Compound	Space group	Case	Functional	Result
monoclinic Ca5MnO6	C2/m	temperature: 300, grain: 20, mass of: Mn, mass: 20.0	Boltzmann equation in r2SCAN+U, with Mn's mass set to 20	r2SCAN+U BTE mode-averaged phonon linewidth normalized by frequency at 300 K with mass substitution on one element 2.72 %; relative contribution of four-phonon processes to the scattering of heat-carrying modes at 300 K, from the r²SCAN+U Boltzmann transport equation with the atomic mass of one element modified 20.2 %; phonon mean free path at 50% cumulative lattice thermal conductivity at 300 K (BTE, r2SCAN+U, one element's mass changed) 21.6 nm
rhombohedral MgNi4O8	R-3m	temperature: 300, mass of: O, mass: 48.0	Boltzmann equation in r2SCAN+U, with O's mass set to 48	r2SCAN+U BTE mode-averaged phonon linewidth normalized by frequency at 300 K with mass substitution on one element 0.60 %; κC/(κP + κC) at T = 300 K (phonon BTE, r2SCAN+U, mass substitution on one element) 1.00 %; relative contribution of four-phonon processes to the scattering of heat-carrying modes at 300 K, from the r²SCAN+U Boltzmann transport equation with the atomic mass of one element modified 3.0 %; phonon mean free path at 50% cumulative lattice thermal conductivity at 300 K (BTE, r2SCAN+U, one element's mass changed) 53.9 nm
tetragonal CuCr2O4	I41/amd	temperature: 300, grain: 20, mass of: Cu, mass: 16.0	Boltzmann equation in r2SCAN+U, with Cu's mass set to 16	r2SCAN+U BTE mode-averaged phonon linewidth normalized by frequency at 300 K with mass substitution on one element 2.98 %; κC/(κP + κC) at T = 300 K (phonon BTE, r2SCAN+U, mass substitution on one element) 5.33 %; relative contribution of four-phonon processes to the scattering of heat-carrying modes at 300 K, from the r²SCAN+U Boltzmann transport equation with the atomic mass of one element modified 9.8 %; phonon mean free path at 50% cumulative lattice thermal conductivity at 300 K (BTE, r2SCAN+U, one element's mass changed) 67.5 nm
orthorhombic VPO4	Cmcm	temperature: 300, mass of: V, mass: 300.0	Boltzmann equation in r2SCAN+U, with V's mass set to 300	r2SCAN+U BTE mode-averaged phonon linewidth normalized by frequency at 300 K with mass substitution on one element 1.08 %; κC/(κP + κC) at T = 300 K (phonon BTE, r2SCAN+U, mass substitution on one element) 0.75 %; relative contribution of four-phonon processes to the scattering of heat-carrying modes at 300 K, from the r²SCAN+U Boltzmann transport equation with the atomic mass of one element modified 4.6 %; phonon mean free path at 50% cumulative lattice thermal conductivity at 300 K (BTE, r2SCAN+U, one element's mass changed) 170.2 nm